Within r²SCANh, K₂CdSiTe₂Se₂ (space group Fmm2) is found to have a total magnetic moment per atom of 0.0 μB per atom.
Ge₂Mo₂N₅ (space group R3m) was studied in r2SCAN meta-GGA, where its total magnetic moment per atom equals 0.0 μB per atom.
scandium oxide fluoride (space group Pca2₁) was studied in r2SCAN meta-GGA, where its total magnetic moment per atom equals 0.0 μB per atom.
BiGeO4 (space group I41/a) was studied in r²SCAN+rVV10, where its total magnetic moment per atom equals 0.0 μB per atom.